Simulation summary

[DFT-r2SCAN] Na2CdBr4 [Cmmm], -0.75% uniaxial strain along [001] (remark: doubtful): hole effective mass mh* harmonically averaged over directions = 1.903 mₑ
[DFT-PBEsol] Mg3GaSn4 [Pmmm], (001) plane strained biaxially by +0.5%: near-Fermi-level density of states (DOS, window half-width ≈ 0.2 eV) = 0.440 states/eV per atom, strain energy Es = 0.228 meV per atom, mean in-plane normal stress in the tension-positive convention = 0.349 GPa